Calculated properties

| Crystal | Symmetry | System | Functional | Remark | Result | experiment |
|---|---|---|---|---|---|---|
| Bi2Sb2SeTe5 | C2/m | sheet, 2 layers | r²SCAN+rVV10 | - | ionization potential 5.0 eV | - |
| tetragonal Ag2BrCl | P4/mmm, No. 123 | - | r2SCAN meta-GGA | - | static dielectric constant 13 | - |
| SiO2 | - | (0001) slab, ca. 7 Å thick, outermost oxygen exchanged for selenium | HSE06@PBE | - | electron affinity 3.6 eV | - |
| tetragonal GaInAs2 | P-4m2, No. 115 | neutral As interstitial, 24 atoms per supercell, pure elements as reference | r2SCAN meta-GGA | doubtful: it includes the strain energy of another functional's geometry | formation energy 3.2 eV | - |
| cubic ZnNi4Zr | F-43m, No. 216 | neutral Zr-site vacancy, 24-site supercell | LAK | - | density of states within about 0.4 eV of the Fermi level 0.685 states/eV per atom | - |
| trigonal Bi2Mg2Ca(11-20) | P-3m1, No. 164 | thickness t = 4.7 Å | DFT (PBEsol) | - | surface energy 0.5 J/m2 | - |
| Cd2SSe | Pmc21 | - | DFT (PBEsol) | - | formation energy -0.6 eV/atom | - |
| monoclinic MoTi3Si4 | Pm, No. 6 | - | PET-OMAD-S (machine-learned potential) | - | formation energy -0.7 eV/atom | - |
| orthorhombic Ga2TaScAs2(110) | F222, No. 22 | thickness t = 8.8 Å | DFT (PBEsol) | - | surface energy 0.9 J/m2 | - |
| orthorhombic Zn4MgS4O | Imm2, No. 44 | - | DFT (PBEsol) | - | longitudinal speed of sound in a polycrystal 5.603 km/s; transverse speed of sound in a polycrystal 2.855 km/s; elastic Debye temperature 365.0 K | - |
| tetragonal FeLiO2 | I4_1/amd, No. 141 | - | DFT (PBEsol) | - | density of states within about 0.2 eV of the Fermi level 0.637 states/eV per atom; spin polarisation near the Fermi level -48.70 %; largest spin moment on one atom 2.646 μB | ordered moment 4.5 μB (tetragonal, for Fe, 77 K) |
| orthorhombic Ti2SiGe | Pmmm, No. 47 | - | DFT (PBE) | - | density of states within about 0.4 eV of the Fermi level 0.656 states/eV per atom | - |